Computed values

When the band of the Si-O stretch of OH bonded to Si (mixed with the motion of the slab's own bonds; the higher in wavenumber of 2 such; 2 modes per cell) at the reacting site after the step O-Ru(C5H5)* + HCOOH → O-Ru(O2CH)* + CpH (earlier: RuCp2 binds at O-H and loses Cp as CpH) on alpha-cristobalite SiO2 (101) surface carrying 4.9 × 10¹⁴ single silanols/cm² (A_cell = 1.6 nm²) is calculated with rev-vdW-DF2 (remark: the product may have lower forms), the mean internuclear distance r of the bonds taking part in the stretch is 1.629 angstrom.